compound & space group & method & electronic DOS in a window of about ±0.4 eV centered on the Fermi energy [states/eV per atom] \\
\hline
TaWS4 & R3m & r2SCAN+D3(BJ) & 0.331 \\